Computed values

r2SCAN gives Mo2Hg2TeO9 (#14) an effective mass of electrons of 7.10 m_0.